Simulation summary

1. Ba2Ag2Se3 (P-1, No. 2), neutral silver-on-selenium antisite (4-fold site), relative to the pure elements, supercell of 28 atoms: hybrid DFT (HSE06) (remark: doubtful: it includes the strain energy of another functional's geometry) energy of formation 3.7 eV
2. ScHf3N2 (P-3m1, No. 164), neutral scandium-on-hafnium antisite, relative to the pure elements, supercell of 36 atoms: vdW-DF2 (remark: doubtful: it includes the strain energy of another functional's geometry) energy of formation -0.1 eV
3. TaMo2Si2C5 (P3m1, No. 156), neutral lithium interstitial, relative to the pure elements, supercell of 40 atoms: DFT (PBEsol) energy of formation -0.1 eV
4. HfTiS4 (P2_1/m, No. 11), neutral sulfur vacancy (next to 3 Ti), relative to the pure elements, supercell of 36 atoms: r²SCAN+D3(BJ) energy of formation 2.3 eV
5. Sn4S4Se3Te (Pm, No. 6), neutral sulfur vacancy (site 4 of 4), relative to the pure elements, supercell of 24 atoms: DFT (r2SCAN) (remark: doubtful: it includes the strain energy of another functional's geometry) energy of formation 1.7 eV
6. Y6RhIn2 (P-62m, No. 189), neutral xenon interstitial, relative to the pure elements, supercell of 27 atoms: DFT-LDA (remark: doubtful: it includes the strain energy of another functional's geometry) energy of formation 2.6 eV
7. CsAgF3 (Cmmm, No. 65), neutral fluorine vacancy (site 1 of 2), relative to the pure elements, supercell of 30 atoms: DFT (PBEsol) energy of formation 2.1 eV
8. Tl5Te3 (I4/mcm, No. 140), neutral thallium vacancy (6-fold site), 32-atom supercell, Tl-rich conditions: DFT (PBEsol) energy of formation 1.2 eV
9. Al4N3P (Cmc2_1, No. 36), neutral nitrogen vacancy (site 1 of 2), relative to the pure elements, supercell of 48 atoms: DFT (r2SCAN) energy of formation 4.4 eV
10. Sc6RuP2 (P31m), neutral Sc vacancy (12-fold site), 27-atom cell, from the pure elements: hybrid DFT (HSE06) (remark: doubtful: it includes the strain energy of another functional's geometry) energy of formation 1.3 eV
11. Pt4S3Se5, neutral sulfur vacancy (site 2 of 3) in a sheet, relative to the pure elements, supercell of 36 atoms: hybrid DFT (HSE06) energy of formation 2.2 eV
12. CoCuAl4 (P3m1, No. 156), neutral aluminum vacancy (next to 12 Al), relative to the pure elements, supercell of 24 atoms: PET-OMat-S (machine-learned potential) energy of formation 0.7 eV